ferroelectric orthorhombic HfO2, zirconium–zirconium complex (Zr(Hf)–Zr(Hf)), charge -1, spin 1/2, about C1 symmetry, nucleus: Zr with 7 O at 2.08 to 2.27 Å, part of the defect and with the most spin / PBEsol on HSE06 geometries (remark: hardly checked against measurements for such a metal; much of the isotropic part may be the PAW potential's error; the isotropic part is numerically unsure by about 3 MHz; the electron may be partly the host's own; the orbital term is left out, and may be large; the isotropic part lacks core polarization) / isotropic ⁹¹Zr HFCC 35.2 MHz
α-cristobalite SiO2(101) with a single-silanol density of 4.9 nm⁻², band of the bend of OH bonded to Si (mixed with the Si-O stretch of OH bonded to Si; motion of the slab's own bonds; the lower in wavenumber of 2 such; one mode per cell) at the reacting site before the step In-O-H* + HfCl4 → In-O-HfCl3* + HCl (earlier: InMe3 binds at O-H and loses Me as CH4, then H2O replaces the grafted group's Me with OH, releasing CH4 (twice)), cell area 1.6 nm² / r²SCAN+rVV10 / fraction of the band's vibrational character from the assigned motion 61 %